First-principles data

HSE06 ΔSCF on r2SCAN+rVV10 geometries gives a surface N atom (bonded to 2 H and Si, and to Hf of the adsorbate; 0.2 Å above the adsorbate-free surface's top heavy atom) beside the adsorbed product of the step N-H* + Hf(OtBu)4 → N-Hf(OtBu)3* + tBuOH on (0001) surface of β-Si₃N₄ with NH₂ and NH coverages of 6.0 and 6.0 nm⁻² (adsorbed at an areal density of 0.67/nm²) (remark: its lab check passed, but had no case like this; the product may have lower forms) a BE(N 1s) relative to E_vac of the surface prior to adsorption (single-line experimental calibration) of 402.67 eV and an EB(N 1s) − EB(substrate N 1s) of 2.23 eV.
HSE06 ΔSCF on r2SCAN+rVV10 geometries predicts that an N atom (in a molecule with no bond to the surface; bonded to 2 C and Zr; one of 4 alike) of intact adsorbed Zr(NMe2)4 on CH₃-terminated amorphous SiO₂ (4.1 Si-CH₃ nm⁻²) (adsorbed at an areal density of 0.69/nm²) (remark: its lab check passed, but had no case like this; one small patch, and a learned potential made the glass) has a BE(N 1s) relative to E_vac of the surface prior to adsorption (single-line experimental calibration) of 402.21 eV.
r2SCAN ΔSCF on r2SCAN+rVV10 geometries predicts that an N atom (in C2H6N; bonded to 2 C, and to 2 Ru of the surface) of the adsorbed product of the step Hf(NMe2)4 → Hf(NMe2)3* + NMe2* on Ru(0001)-(2×2) with 0.25 ML of O in hcp sites (adsorbed at an areal density of 0.99/nm²) (remark: its lab check passed, but had no case like this; the product may have lower forms) has an EB(N 1s) (EF = 0, calibrated to one experimental line) of 398.55 eV.
r2SCAN ΔSCF on r2SCAN+rVV10 geometries predicts that an N atom (bonded to 2 C and Sn, and to Hf of the surface) of intact adsorbed Sn(NMe2)4 on amorphous HfO2 with 6.7 OH per nm² (coverage 0.84 per nm²) (remark: its lab check passed, but had no case like this; one small patch, and a learned potential made the glass; at best metastable, as a reacted form is lower; a bond of the surface opens) has a BE(N 1s) relative to E_vac of the surface prior to adsorption (single-line experimental calibration) of 403.24 eV.
PBEsol ΔSCF on r2SCAN+rVV10 geometries gives a surface N atom (bonded to 3 Al, and to In of the adsorbate; level with the adsorbate-free surface's top heavy atom; one of 2 alike) beside reacted InMe3 (split into CH3In (on N) and 2 × CH3 (on Al)) on bare AlN(10-10) (coverage 1.08 per nm²) (remark: its lab check passed, but had no case like this; other products may be lower) a BE(N 1s) relative to E_vac of the surface prior to adsorption (single-line experimental calibration) of 401.15 eV and an EB(N 1s) − EB(substrate N 1s) of -0.20 eV.